Calculations on cubic sodium chlorate with r²SCAN yield an isotropic shear modulus of 16.4 GPa, an isotropic Young's modulus of 41.8 GPa, an isotropic Poisson's ratio of 0.276, an elastic constant C11 of 60.7 GPa, an elastic constant C12 of 16.4 GPa and an elastic constant C13 of 16.4 GPa. As measured, NaClO3 (P213) has a shear modulus of 13.56 GPa (cubic, 298 K, Hill average of single-crystal constants, resonance), a Poisson's ratio of 0.277 (cubic, 298 K, Hill average of single-crystal constants, resonance), a C11 of 49.9 GPa (single crystal, 293 K, ultrasonic) and a C12 of 14.1 GPa (single crystal, 293 K, ultrasonic).